Simulation summary

According to r²SCAN, RaPt2O4 (space group I41/a) has a volume per atom of 15.5 A^3/atom.